C2H8Cl5Hg2N (space group No. 14) / r2SCAN+rVV10 / C46 -0.4 GPa